Within DFT-PBEsol, the v_Sn^× defect in Ba2GaSnAs (P-1) (30-atom cell, from the pure elements) is found to have a ΔE_f of 1.79 eV.
Within r2SCAN+D3(BJ), a freestanding sheet of ThNI (P4/nmm) (2 layers) is found to have a mean distance to the closest neighbouring atom of 2.738 Å, a vertical distance between the top and bottom atoms of 15.62 Å and a mean interlayer d-spacing of 9.348 Å.
Within MS-B86bl, the W_Mo^× defect (site 2 of 2) in TaWMo2S8 (Pm) (24-atom cell, from the pure elements) (remark: doubtful: it includes the strain energy of another functional's geometry) is found to have a ΔE_f of 0.22 eV.
Within PBEsol+DMFT, Mg25Mn2Se27 (R3m) (far pair) is found to have a largest paramagnetic-state d-shell local moment at long times of 4.837 μB and a largest instantaneous d-shell magnetic moment of 4.854 μB.
Within DFT-r2SCAN, the (100) surface of CoNi3 (Imm2) (4.9 Å film) is found to have a surface energy σ of 2.50 J m-2.
TaNi5 (C2/m) was studied in r2SCAN+rVV10, where its density of electronic states g(E) within roughly 0.2 eV on either side of the Fermi level equals 0.773 states/eV per atom.
NbV6Mo2 (C2/m) was studied in PET-MAD-S 1.6 (machine-learned potential), where its formation energy from the elements equals -0.07 eV atom⁻¹.
LiMnAsO5 (P-1) was studied in WC, where its highest spin moment of any atom equals 2.505 μB.
Within PBEsol+SOC, Ba2Cd(110) (I4/mmm) (11.9 Å film) is found to have a density of electronic states g(E) within roughly 0.2 eV on either side of the Fermi level of 1.105 states/eV per atom.
Within DFT-PBEsol, a freestanding sheet of FeNb2S6 (C2/m) (1 layer) is found to have a density of electronic states g(E) within roughly 0.2 eV on either side of the Fermi level of 0.294 states/eV per atom, a DOS spin polarization near E_F of -48.47 % and a highest spin moment of any atom of 2.392 μB.
The Sc_Nb defect in rock-salt NbC (1 in 16) was studied in r2SCAN+SOC (remark: doubtful), where its substitution energy E_sub equals -0.74 eV.
The Ge_Si defect in Sc5SiTe4 (I4/m) (1 in 4) was studied in DFT-HSE06, where its density of electronic states g(E) within roughly 0.4 eV on either side of the Fermi level equals 0.422 states/eV per atom.